Calculated properties

Task: estimate the transition-state theory on optB88-vdW//r2SCAN+rVV10 (no better than guessing on published processes) result for the initial uptake of Hf(NO3)4 with no inhibitor on clean TiN(100) vs. a-SiO2 with 4.1 OH/nm² (p_precursor = 10 Pa) (remark: r2SCAN+rVV10 missed its lab check on sticking probabilities; first steps on ideal surfaces, not a film's selectivity; one patch of a glass that a learned potential made; the limits are for a further step that takes 1 s or no time; the slab has a lower form; this approach missed its lab check on selectivity; uptake on TiN(100) may be too high).
Answer: lower bound on log10 of the TiN(100):SiO2 uptake-rate ratio at 150 °C 0.0 and upper-bound log10 uptake-rate ratio TiN(100)/SiO2 at 150 °C 1.5